- tetragonal MnFeAs (P4/nmm): r²SCAN+rVV10 magnetic moment per atom 0.00 μB/atom